Crystal  Theory  Remark  Result
gas-phase reaction of MoI₄ with HN(CH₃)₂ to form Mo(N(CH₃)₂)I3 by proton transfer and HI elimination  ωB97M-V//ωB97X-D3(BJ)  this method missed its lab check on activation energies  activation enthalpy at 298 K (from separated reactants, triplet path) 30.2 kJ/mol
gas-phase reaction NiHI → Ni + HI  CCSD(T)//PBE0-D3(BJ)  not checked against measurements; the saddle lies below the separated products; a large T1 diagnostic; the program warned about an electronic state  activation enthalpy at 298 K (one step) 161.9 kJ/mol
gas-phase protolysis Ni(CH2CHCH2)Cp + HN(CH3)2 → Ni(N(CH3)2)Cp + CH3CHCH2  PW6B95-D3(BJ)//ωB97X-D3(BJ)  the same calculation in ωB97M-V missed its lab check on activation energies  activation enthalpy at 298 K (from separated reactants, singlet path) 75.4 kJ/mol
insertion channel of the gas-phase SiHCl + SiH(CH₃)₃ reaction leading to CH₃SiH(CH₃)SiHClCH₃  PW6B95-D3(BJ)//ωB97X-D3(BJ)  the same calculation in ωB97M-V missed its lab check on activation energies  activation enthalpy at 298 K (from separated reactants, singlet path) 55.9 kJ/mol
gas-phase silylation Hf(N(CH3)2)3Cp + Si2H6 → Hf(N(CH3)2)2(SiH3)Cp + SiH3N(CH3)2  PBE0-D3(BJ)//ωB97X-D3(BJ)  not checked against measurements  activation enthalpy at 298 K (from separated reactants, singlet path) 70.5 kJ/mol
the gas-phase silylation Sc(N(CH3)2)3 + SiH4 → Sc(N(CH3)2)2(SiH3) + HN(CH3)2  PW6B95-D3(BJ)//ωB97X-D3(BJ)  not checked against measurements; the saddle lies below the separated products  activation enthalpy at 298 K (from separated reactants, singlet path) 41.6 kJ/mol
silylation channel of the gas-phase NbBr₅ + SiH₂Cl₂ reaction leading to Nb(SiHCl₂)Br₄ + HBr  PW6B95-D3(BJ)//ωB97X-D3(BJ)  not checked against measurements  activation enthalpy at 298 K (from separated reactants, singlet path) 109.0 kJ/mol
gas-phase conversion of SiCl(CH₃)₃ to CH₃SiCl(CH₃)PH₂ via protonolysis by PH₃ with release of CH₄  CCSD(T)//ωB97X-D3(BJ)  the same calculation in ωB97M-V missed its lab check on activation energies  activation enthalpy at 298 K (from separated reactants, singlet path) 280.0 kJ/mol
gas-phase oxidative addition TaHCp2 + H2O → TaH2Cp2(OH)  PBE0-D3(BJ)//ωB97X-D3(BJ)  the same calculation in ωB97M-V missed its lab check on activation energies; strong spin-orbit coupling is left out  activation enthalpy at 298 K (from separated reactants, singlet path) 4.9 kJ/mol
gas-phase conversion of SiCl₃NH₂ to SiCl₂(NH₂)₂ via protonolysis by NH₃ with release of HCl  PW6B95-D3(BJ)//ωB97X-D3(BJ)  the same calculation in ωB97M-V missed its lab check on activation energies  activation enthalpy at 298 K (from separated reactants, singlet path) 33.1 kJ/mol
the gas-phase protolysis SiCl(CH3)3 + CH3CH2OH → Si(CH3)3(OCH2CH3) + HCl  PW6B95-D3(BJ)//ωB97X-D3(BJ)  the same calculation in ωB97M-V missed its lab check on activation energies  activation enthalpy at 298 K (from separated reactants, singlet path) 88.1 kJ/mol
gas-phase conversion of SiF(NH₂)₃ to Si(NH₂)₄ via protonolysis by NH₃ with release of HF  ωB97M-V//ωB97X-D3(BJ)  this method missed its lab check on activation energies; the saddle lies below the separated products; part of the path wasn't followed, so the barrier may be higher  activation enthalpy at 298 K (from separated reactants, singlet path) 91.9 kJ/mol
the gas-phase protolysis Ti(CH3)(NH2)Cl2 + NH3 → Ti(CH3)(NH2)2Cl + HCl  r2SCAN-D4//ωB97X-D3(BJ)  the same calculation in ωB97M-V missed its lab check on activation energies; the saddle lies below the separated products  activation enthalpy at 298 K (from separated reactants, singlet path) 50.6 kJ/mol
the gas-phase protolysis GaClF2 + HCl → GaCl2F + HF  CCSD(T)//ωB97X-D3(BJ)  the same calculation in ωB97M-V missed its lab check on activation energies; its basis overbinds saddles with such heavy atoms, so the barrier is probably too low  activation enthalpy at 298 K (from separated reactants, singlet path) -26.6 kJ/mol
homogeneous gas reaction in which AlHCl₂ and SiH₄ swap ligands to yield AlH₂Cl and SiH₃Cl  PBE0-D3(BJ)//ωB97X-D3(BJ)  not checked against measurements; the saddle lies below the separated products  activation enthalpy at 298 K (from separated reactants, singlet path) 63.5 kJ/mol
gas-phase oxidative addition Ir(EtCp)(CO) + CH4 → IrH(EtCp)(CH3)(CO)  PBE0-D3(BJ)//ωB97X-D3(BJ)  the same calculation in ωB97M-V missed its lab check on activation energies; strong spin-orbit coupling is left out  activation enthalpy at 298 K (from separated reactants, triplet path) 134.0 kJ/mol